{"formula": "Mg₁₆MnAl₁₂", "sg": "#8", "xc": "r²SCAN", "max. atomic-sphere spin moment ms [μ_B]": 3.87}
{"formula": "Tl₂InCrBr₆", "sg": "#14", "xc": "r2SCAN+U+rVV10", "max. atomic-sphere spin moment ms [μ_B]": 3.07, "energy of the lowest competing magnetic order relative to the lowest altermagnetic order [meV per magnetic atom]": -3.5}
{"formula": "Nb₂MnNi₉", "sg": "#123", "xc": "r²SCAN", "max. atomic-sphere spin moment ms [μ_B]": 3.85}
{"formula": "La₃Co₃Bi", "sg": "#11", "xc": "r²SCAN", "max. atomic-sphere spin moment ms [μ_B]": 1.73}
{"formula": "CaAg(SeO₃)₂", "sg": "#15", "xc": "r²SCAN", "max. atomic-sphere spin moment ms [μ_B]": 0.44}
{"formula": "double perovskite Sr₂CuIrO₆", "xc": "r2SCAN+U", "max. atomic-sphere spin moment ms [μ_B]": 1.11}
{"formula": "Gd3CoAl3Si2", "sg": "P-62m", "xc": "r²SCAN", "max. atomic-sphere spin moment ms [μ_B]": 7.08}
{"formula": "Cr₂CoNi₃", "sg": "#13", "xc": "r²SCAN", "max. atomic-sphere spin moment ms [μ_B]": 2.52}
{"formula": "Cs₃Fe₂F₉", "sg": "#194", "xc": "r2SCAN+U", "max. atomic-sphere spin moment ms [μ_B]": 3.99, "energy of the lowest competing magnetic order relative to the lowest altermagnetic order [meV per magnetic atom]": -2.7}
{"formula": "ordered VI₀.₅Br₁.₅", "sg": "#12", "xc": "r2SCAN+U+rVV10", "max. atomic-sphere spin moment ms [μ_B]": 2.58}
{"formula": "CrPt₁₂In₃", "sg": "#123", "xc": "r²SCAN", "max. atomic-sphere spin moment ms [μ_B]": 2.98}
{"formula": "CoAlW₂O₈", "sg": "#2", "xc": "r2SCAN+U", "max. atomic-sphere spin moment ms [μ_B]": 2.52}